gaseous AlMe3(AsH3), name: (arsine)trimethylaluminium
functional: ωB97M-V//ωB97X-D3(BJ)
contribution of carbon 2p atomic orbitals to the molecular orbital that loses an electron on vertical ionization: 77 %
contribution of aluminum 3p atomic orbitals to the molecular orbital that loses an electron on vertical ionization: 9 %
contribution of hydrogen 1s atomic orbitals to the molecular orbital that loses an electron on vertical ionization: 7 %
contribution of carbon 2s atomic orbitals to the molecular orbital that loses an electron on vertical ionization: 5 %
root-mean-square (RMS) radius of the orbital from which the electron is removed in vertical ionization: 1.9 angstrom

gaseous Si(CH2tBu)(OMe)3, name: trimethoxy(neopentyl)silane
functional: ωB97M-V//ωB97X-D3(BJ)
contribution of carbon 2p atomic orbitals to the molecular orbital that loses an electron on vertical ionization: 46 %
contribution of oxygen 2p atomic orbitals to the molecular orbital that loses an electron on vertical ionization: 37 %
contribution of hydrogen 1s atomic orbitals to the molecular orbital that loses an electron on vertical ionization: 10 %
root-mean-square (RMS) radius of the orbital from which the electron is removed in vertical ionization: 2.3 angstrom

gaseous SiF3(OPh), name: trifluoro(phenoxy)silane
functional: ωB97M-V//ωB97X-D3(BJ)
contribution of carbon 2p atomic orbitals to the molecular orbital that loses an electron on vertical ionization: 84 %
contribution of oxygen 2p atomic orbitals to the molecular orbital that loses an electron on vertical ionization: 12 %
root-mean-square (RMS) radius of the orbital from which the electron is removed in vertical ionization: 1.9 angstrom

gaseous CHF2CF2, name: 1,1,2,2-tetrafluoroethyl radical
functional: ωB97M-V//ωB97X-D3(BJ)
contribution of carbon 2p atomic orbitals to the molecular orbital that loses an electron on vertical ionization: 55 %
contribution of fluorine 2p atomic orbitals to the molecular orbital that loses an electron on vertical ionization: 30 %
contribution of carbon 2s atomic orbitals to the molecular orbital that loses an electron on vertical ionization: 8 %
portion of the vertically ionised orbital falling outside the shells occupied in the free atoms: 6 %
root-mean-square (RMS) radius of the orbital from which the electron is removed in vertical ionization: 1.3 angstrom

gaseous PdCp, name: (cyclopentadienyl)palladium
functional: ωB97M-V//ωB97X-D3(BJ)
remark: a structure keeps a stray imaginary mode
contribution of carbon 2p atomic orbitals to the molecular orbital that loses an electron on vertical ionization: 57 %
contribution of palladium 4d atomic orbitals to the molecular orbital that loses an electron on vertical ionization: 42 %
root-mean-square (RMS) radius of the orbital from which the electron is removed in vertical ionization: 1.8 angstrom

gaseous Si(OMe)3(OPh), name: trimethoxy(phenoxy)silane
functional: ωB97M-V//ωB97X-D3(BJ)
contribution of carbon 2p atomic orbitals to the molecular orbital that loses an electron on vertical ionization: 81 %
contribution of oxygen 2p atomic orbitals to the molecular orbital that loses an electron on vertical ionization: 17 %
root-mean-square (RMS) radius of the orbital from which the electron is removed in vertical ionization: 2.0 angstrom

gaseous ZnEt2(py), name: diethyl(pyridine)zinc
functional: ωB97M-V//ωB97X-D3(BJ)
contribution of carbon 2p atomic orbitals to the molecular orbital that loses an electron on vertical ionization: 79 %
contribution of hydrogen 1s atomic orbitals to the molecular orbital that loses an electron on vertical ionization: 10 %
contribution of carbon 2s atomic orbitals to the molecular orbital that loses an electron on vertical ionization: 6 %
portion of the vertically ionised orbital falling outside the shells occupied in the free atoms: 4 %
root-mean-square (RMS) radius of the orbital from which the electron is removed in vertical ionization: 2.3 angstrom

gaseous SnCpMe3, name: (cyclopentadienyl)trimethyltin
functional: ωB97M-V//ωB97X-D3(BJ)
contribution of carbon 2p atomic orbitals to the molecular orbital that loses an electron on vertical ionization: 99 %
root-mean-square (RMS) radius of the orbital from which the electron is removed in vertical ionization: 1.8 angstrom

gaseous HfCpCl3, name: trichloro(cyclopentadienyl)hafnium
functional: ωB97M-V//ωB97X-D3(BJ)
contribution of carbon 2p atomic orbitals to the molecular orbital that loses an electron on vertical ionization: 74 %
contribution of chlorine 3p atomic orbitals to the molecular orbital that loses an electron on vertical ionization: 18 %
contribution of hafnium 5d atomic orbitals to the molecular orbital that loses an electron on vertical ionization: 6 %
root-mean-square (RMS) radius of the orbital from which the electron is removed in vertical ionization: 2.1 angstrom

gaseous In(tBu)3, name: tris(tert-butyl)indium
functional: ωB97M-V//ωB97X-D3(BJ)
contribution of carbon 2p atomic orbitals to the molecular orbital that loses an electron on vertical ionization: 61 %
contribution of hydrogen 1s atomic orbitals to the molecular orbital that loses an electron on vertical ionization: 17 %
contribution of indium 5p atomic orbitals to the molecular orbital that loses an electron on vertical ionization: 15 %
root-mean-square (RMS) radius of the orbital from which the electron is removed in vertical ionization: 2.5 angstrom

gaseous ZnEt2(NHMe2), name: (dimethylamine)diethylzinc
functional: ωB97M-V//ωB97X-D3(BJ)
contribution of carbon 2p atomic orbitals to the molecular orbital that loses an electron on vertical ionization: 79 %
contribution of hydrogen 1s atomic orbitals to the molecular orbital that loses an electron on vertical ionization: 10 %
contribution of carbon 2s atomic orbitals to the molecular orbital that loses an electron on vertical ionization: 6 %
portion of the vertically ionised orbital falling outside the shells occupied in the free atoms: 4 %
root-mean-square (RMS) radius of the orbital from which the electron is removed in vertical ionization: 2.2 angstrom

gaseous ZrCp(OH)3, name: (cyclopentadienyl)trihydroxozirconium
functional: ωB97M-V//ωB97X-D3(BJ)
contribution of carbon 2p atomic orbitals to the molecular orbital that loses an electron on vertical ionization: 83 %
contribution of oxygen 2p atomic orbitals to the molecular orbital that loses an electron on vertical ionization: 7 %
contribution of zirconium 4d atomic orbitals to the molecular orbital that loses an electron on vertical ionization: 7 %
root-mean-square (RMS) radius of the orbital from which the electron is removed in vertical ionization: 1.9 angstrom

gaseous CF3C≡CH, name: 3,3,3-trifluoropropyne
functional: ωB97M-V//ωB97X-D3(BJ)
contribution of carbon 2p atomic orbitals to the molecular orbital that loses an electron on vertical ionization: 89 %
contribution of fluorine 2p atomic orbitals to the molecular orbital that loses an electron on vertical ionization: 5 %
portion of the vertically ionised orbital falling outside the shells occupied in the free atoms: 6 %
root-mean-square (RMS) radius of the orbital from which the electron is removed in vertical ionization: 1.3 angstrom

gaseous InMe2(CH2tBu), name: dimethyl(neopentyl)indium
functional: ωB97M-V//ωB97X-D3(BJ)
contribution of carbon 2p atomic orbitals to the molecular orbital that loses an electron on vertical ionization: 75 %
contribution of indium 5p atomic orbitals to the molecular orbital that loses an electron on vertical ionization: 11 %
contribution of hydrogen 1s atomic orbitals to the molecular orbital that loses an electron on vertical ionization: 6 %
contribution of carbon 2s atomic orbitals to the molecular orbital that loses an electron on vertical ionization: 4 %
root-mean-square (RMS) radius of the orbital from which the electron is removed in vertical ionization: 2.2 angstrom

gaseous Cr(acac)3, name: tris(acetylacetonato)chromium
functional: ωB97M-V//ωB97X-D3(BJ)
remark: spin-contaminated
contribution of carbon 2p atomic orbitals to the molecular orbital that loses an electron on vertical ionization: 48 %
contribution of oxygen 2p atomic orbitals to the molecular orbital that loses an electron on vertical ionization: 39 %
contribution of chromium 3d atomic orbitals to the molecular orbital that loses an electron on vertical ionization: 9 %
root-mean-square (RMS) radius of the orbital from which the electron is removed in vertical ionization: 1.9 angstrom

gaseous RhCp(CO)(PH3), name: carbonyl(cyclopentadienyl)(phosphine)rhodium
functional: ωB97M-V//ωB97X-D3(BJ)
contribution of carbon 2p atomic orbitals to the molecular orbital that loses an electron on vertical ionization: 52 %
contribution of rhodium 4d atomic orbitals to the molecular orbital that loses an electron on vertical ionization: 35 %
contribution of oxygen 2p atomic orbitals to the molecular orbital that loses an electron on vertical ionization: 5 %
contribution of hydrogen 1s atomic orbitals to the molecular orbital that loses an electron on vertical ionization: 4 %
root-mean-square (RMS) radius of the orbital from which the electron is removed in vertical ionization: 2.0 angstrom